When LaNi2Zn [P6_3/mmc, No. 194] (biaxially strained by -2.4% in the (0001) plane) is calculated with MACE-MPA-0 (machine-learned potential), the mean atomic volume is 16.1 A^3/atom.

We ran r2SCAN on WGeSi [I4mm, No. 107] (at p = 12 GPa) (remark: without LO-TO splitting) and found that its top zone-centre optical mode is 402 cm⁻¹.